Simulation summary

When Li2BiPuO6 in R-3 is calculated with r2SCAN+U, the largest sphere-integrated spin magnetic moment is 1.32 μ_B.